First-principles data

r²SCAN run on ZrO₂:Sc (Pca2₁, 6.25% cation-site substitution, 1.56% of O sites vacant for charge balance), film orientation (001), biaxial strain +1%, one Zr₃₀Sc₂O₆₃ SQS, switching path: uniform, via tetragonal (remark: not checked against measurements) finished: switching barrier Eb = 32.6 meV per formula unit, energy difference between the reversed and initial states at fixed dopant positions = 4.7 meV per formula unit, ½ΔP on switching, c-axis component = 44.1 μC cm⁻²
ωB97M-V//ωB97X-D3(BJ) run on electron-induced heterolytic cleavage MoO₃ → MoO₂⁺ + O⁻ in the gas phase (remark: not checked against measurements) finished: 0 K thermochemical threshold energy = 12.86 eV
r²SCAN run on chlorine substituting for oxygen in amorphous InGaZnO₄, charge -1, as a chloride ion, with two electrons trapped near it, with Cl bonded to Zn at 2.23 Å, In at 2.71 Å, In at 2.76 Å (remark: a learned potential made the glass) finished: highest harmonic LVM wavenumber of the defect in a rigid host = 297 1/cm, atoms-in-molecules (AIM) charge on that chlorine atom = -0.65 e
r2SCAN ΔSCF run on beta-Si₃N₄, Ge_Si-V_N pair, charge +1, on the N site with 3 Si at 1.73 to 1.74 Å, atom: Si with 3 N at 1.72 to 1.75 Å, 1.7 Å from the defect (remark: such values missed their lab check; the frozen core may make Si's shifts 10 to 20% too large) finished: Si 2p binding energy shift with respect to the pristine bulk = 0.21 eV, Si 2p initial-state CLS vs. defect-free bulk = 0.78 eV, ΔEB(Si 2p) due to final-state effects (vs. the pristine host) = -0.57 eV
RPBE//rev-vdW-DF2 run on the reaction SiCl2N(C(CH3)(NCH(CH3)2))(CH(CH3)2)* → SiClN(C(CH3)(NCH(CH3)2))(CH(CH3)2)* + Cl* on Si-terminated CoSi2(111) (remark: not checked against measurements) finished: ΔE of reaction with adsorbates at infinite separation = -0.10 eV
DD-PBE0 on HSE06 geometries run on sinoite (Si₂N₂O), Hᵢ, charge 0, spin 1/2, about Cs symmetry, nucleus: Si with 1 O at 1.62 Å and 3 N at 1.72 to 1.73 Å, 2.87 Å from the atom with the most spin, mean of 2 alike (remark: this charge is never the stable one) finished: local spin population from Voronoi analysis = -0.001 electrons
rev-vdW-DF2//r2SCAN+rVV10 run on bare Mo(110), reaction MoO2Cl2 → MoO2Cl* + Cl* at a full inhibitor layer of benzotriazole (bound by benzotriazole → C6H5N3*; 2.0 per nm²), 1.54 nm² cell (remark: not checked against measurements; the inhibitors move aside, over an unknown barrier) finished: energy change of reaction from isolated reactants to adsorbed products = -2.47 eV
r2SCAN+rVV10 run on a-SiO₂ surface at a coverage of 4.1 OH/nm², band of the antisymmetric C-H stretch of CH3 bonded to N (the lower in wavenumber of 2 such; 4 modes per cell) at the reacting site before the step O-H* + O-Hf(C5H5)(NMe2)2* → (O)2Hf(C5H5)(NMe2)* + HNMe2 (earlier: HfCp(NMe2)3 binds at O-H and loses NMe2 as HNMe2), 1.5 nm² surface cell (remark: not checked against measurements; one small patch, and a learned potential made the glass) finished: infrared band strength per cell for out-of-plane polarisation = 65 km/mol
r2SCAN ΔSCF on r2SCAN+rVV10 geometries run on bare Si(100) in the p(2×2) buckled-dimer reconstruction, O atom (bonded to C) of intact adsorbed COS, surface coverage 0.85 nm⁻² (remark: not checked against measurements; partly dissociated, with a bond stretched by over 18%) finished: O 1s BE shift, initial-state part (reference: O bonded to C in gas-phase COS) = -1.47 eV
HISS run on a-HfO₂/a-In₃GaZn₂O₈ interface with a nearby oxygen vacancy, a-In₃GaZn₂O₈ side, 6.4 Å from interface 1, local coordination 1 Ga + 2 In + 1 Zn, Fermi level at the valence band maximum of a-In₃GaZn₂O₈, O₂ molecule reference (remark: one site in one model; not checked against measurements) finished: formation energy, charge state 0 = 3.85 eV
harmonic transition-state theory on rev-vdW-DF2 run on carbon-depositing step CCHCHC(C)CHC* → CCHCHCCHC* + C* on the (111) face of iridium (remark: this method missed its lab check on barriers; the saddle is mainly another motion than the bond's breaking) finished: 200 °C forward rate constant, log10(k/s⁻¹) = -2.2, 300 °C forward rate constant, log10(k/s⁻¹) = 0.4, 400 °C forward rate constant, log10(k/s⁻¹) = 2.3, log10 kb (s⁻¹ per site, unit coverages) at 300 °C = 0.5
ωB97M-V//r2SCAN+rVV10 run on amorphous Al2O3 with 7.2 OH per nm², tricarbonyl(cycloheptatriene)molybdenum adsorbed on a full inhibitor layer of (dimethylamino)trimethylsilane (bound by SiMe3(NMe2) + H* → SiC3H9* + C2H7N; 2.7 per nm²), less one molecule per cell,, 1.11 nm² cell (remark: not checked against measurements; one patch of a glass that a learned potential made; the slab has a lower form) finished: molecular adsorption energy, E(surface + molecule) − E(surface) − E(molecule) = -1.10 eV
PBE0-D3(BJ) run on gas-phase reaction WF5(SH) → WF5 + SH (remark: not checked against measurements) finished: bond dissociation enthalpy, ΔH_298 = 235.1 kJ mol⁻¹, entropy of reaction at 298 K and 1 bar = 165 J/(mol K)
LAK on r2SCAN geometries run on amorphous indium gallium zinc oxide with an atomic ratio of In:Ga:Zn = 1:1:2, O atom (bonded to 1 Ga and 2 Zn at 1.80 to 2.03 Å), sample 5, generated by quenching, no defect introduced (remark: such values missed their lab check; a learned potential made the glass) finished: ¹⁷O NMR quadrupolar coupling parameter C_Q = 4.24 MHz
r²SCAN run on zinc-blende GaP, Au_Ga, spin-polarized, total moment 3 μB at charge state +1 and 2 μB at charge state 0 (remark: the spin is unsure; a lower electronic state was found; one charge would lose its carrier to a band; such energies were too low in their lab check) finished: classical (Franck-Condon) emission energy for radiative electron capture at charge +1 = 1.74 eV, vertical optical transition energy for hole ionization at q = +1 = 0.11 eV
DD-PBE0 run on self-trapped holes (a peroxide at charge +2) in amorphous In-Ga-Zn oxide (In:Ga:Zn = 10:1:1), on atoms within a few Å of an O site at the top of the valence band, originally bonded to Zn at 1.91 Å, In at 2.09 Å, In at 2.11 Å (remark: a learned potential made the glass; not checked against measurements, and a related check on crystals missed; a single hole may be bound too weakly; one site in one model; a lower form of another sort isn't counted) finished: (2+/+) level's depth below the conduction band minimum = 1.02 eV, (+/0) level's depth below the conduction band minimum = 1.83 eV, (2+/+) level relative to the valence band maximum = 1.68 eV, (+/0) level relative to the valence band maximum = 0.87 eV